First-principles data

Calculations on CrNb11N6 [Cm] with r2SCAN meta-GGA yield a formation energy of -0.97 eV atom⁻¹.

With r2SCAN meta-GGA, we obtain for La3MoO6 [C2/m] a formation energy of -3.24 eV atom⁻¹.

With r2SCAN meta-GGA, we obtain for GaLaTeO6 [Pna21, No. 33] a formation energy of -2.19 eV atom⁻¹.

With r2SCAN+U+rVV10, we obtain for chromium vanadium fluoride (CrVF7) [P-1, No. 2] a formation energy of -3.00 eV atom⁻¹.

With r2SCAN meta-GGA, we obtain for CaMgRh2O5 [C2/m] a formation energy of -1.86 eV atom⁻¹.

With r2SCAN+rVV10, we obtain for ordered In0.6Ga0.4Sb [C2, No. 5] a formation energy of -0.20 eV atom⁻¹.

Calculations on calcium zinc oxide (CaZn2O3) [Pmn21, No. 31] with r2SCAN meta-GGA yield a formation energy of -2.14 eV atom⁻¹.

With r2SCAN meta-GGA, we obtain for strontium silver tin oxide (SrAg2SnO4) [I4/mmm, No. 139] a formation energy of -1.26 eV atom⁻¹.

With r2SCAN meta-GGA, we obtain for barium manganese selenide (BaMn3Se4) [I-42m, No. 121] a formation energy of -1.21 eV atom⁻¹.

With HSE06+D3, we obtain for Cd7GeTe8 [P3m1, No. 156] a formation energy of -0.35 eV atom⁻¹.

With r2SCANh, we obtain for strontium hafnium tantalum oxide (SrHfTa2O6) [Pmmm, No. 47] a formation energy of -3.16 eV atom⁻¹.

Calculations on Zr2W3B3 [Cmcm] with r2SCAN meta-GGA yield a formation energy of -0.47 eV atom⁻¹.

With r2SCAN+rVV10, we obtain for Zn2OCN2 [Pmn21, No. 31] a formation energy of -0.63 eV atom⁻¹.

Calculations on the Mn-Pd compound Mn2Pd [Cmcm, No. 63] with r2SCAN+rVV10 yield a formation energy of -0.34 eV atom⁻¹.

Calculations on strontium scandium arsenide (SrSc3As3) [P4/nmm, No. 129] with r2SCAN meta-GGA yield a formation energy of -1.19 eV atom⁻¹.

Calculations on tungsten copper silicide (WCuSi2) [I4/mmm, No. 139] with r2SCAN meta-GGA yield a formation energy of 0.15 eV atom⁻¹.